extra O atom at an interstitial site near the amorphous HfO2/amorphous In2O3 interface, 2.3 Å from interface 2 in a-In2O3, coordinated by 1 In and 1 O in the +2 charge state and by 3 In in the -2 charge state by r2SCAN meta-GGA (remark: one site in one model; shallow levels aren't counted) → thermodynamically stable charge state with EF at the valence band maximum of amorphous In2O3 1 e, stable charge state with the Fermi level at the conduction band minimum of a-In2O3 0.00 e